Compound, System, Theory, Remark, log10 of the rate of passage through the TS in s⁻¹ per free site from the gas-phase reactant at 1 Torr and 25 °C, log10 of the rate of passage through the TS in s⁻¹ per free site from the gas-phase reactant at 1 Torr and 250 °C, log10 of the rate of passage through the TS in s⁻¹ per free site from the gas-phase reactant at 1 Torr and 600 °C, Base-10 logarithm of the first-order rate constant in s⁻¹ for reaction of the adsorbed reactant at 25 °C
silicon (100) surface in the 2×1 reconstruction with one chlorine atom at each end of every dimer, "etch step (*Si)2SiCl2 + H2O(g) → (*Si)SiCl2(OH) + *SiH (H2O breaking the Si-Si back bond; once the site has reacted with 1 Cl2), 1.18 nm² slab model", transition-state theory on rev-vdW-DF2//r²SCAN+rVV10, r2SCAN+rVV10 missed its lab check on barriers; includes the strain of a crowded layer, -1.1, -0.1, 0.5, 4.6